DFT results

crystal, space group, theory, result
Bi1 Br6 Cs1 Tl2, No. 146, r²SCAN+rVV10, "electrons per atom (filled shells, Cs 5p) 6.0; band centre from the valence band top (filled shells, Cs 5p) -7.14 eV; electrons per atom (filled shells, Tl 6s) 2.0; band centre from the valence band top (filled shells, Tl 6s) -3.39 eV; electrons per atom (filled shells, Tl 6p) 0.8; electrons per atom (filled shells, Bi 6s) 2.0"
Cr2 Ge1 Ni1 O6, No. 146, r²SCAN+U, "electrons per atom (filled shells, Ge 4p) 0.9; band centre from the valence band top (filled shells, Ge 4p) -5.47 eV; electrons per atom (filled shells, O 2p) 5.0; band centre from the valence band top (filled shells, O 2p) -3.63 eV"
O5 Pu1 Te1, No. 57, r²SCAN+rVV10, "electrons per atom (filled shells, Pu 6d) 1.5; band centre from the valence band top (filled shells, Pu 6d) -3.86 eV; electrons per atom (filled shells, Pu 5f) 4.8; band centre from the valence band top (filled shells, Pu 5f) -1.77 eV; electrons per atom (filled shells, Te 5s) 1.4; band centre from the valence band top (filled shells, Te 5s) -8.01 eV"
Ag1 Al12 Ga3, No. 123, DFT (r2SCAN), "electrons per atom (filled shells, Ag 4d) 9.7; band centre from the Fermi level (filled shells, Ag 4d) -5.93 eV; electrons per atom (filled shells, Ga 4s) 1.2; band centre from the Fermi level (filled shells, Ga 4s) -5.65 eV; electrons per atom (filled shells, Ga 4p) 2.1; band centre from the Fermi level (filled shells, Ga 4p) -4.41 eV"